Simulation summary

rev-vdW-DF2 predicts that CH3CHOH(ads) on Ru(0001) (1.9 CH3C5H4/nm² preadsorbed) (surface cell area 1.59 nm²) has an adsorbate O–H bond length of 0.99 angstrom.